DFT results

CdBa2S3 (space group #62) by G0W0@r2SCAN → calculated excess of the least direct gap over the band gap by G0W0, before the exciton 0.00 eV
CaB2C2 (space group #140) by G0W0 with the Wannier-Mott model (from r2SCAN) (remark: with the binding by the Wannier-Mott model) → energy of the lowest direct exciton by G0W0 and the Bethe-Salpeter equation 1.57 eV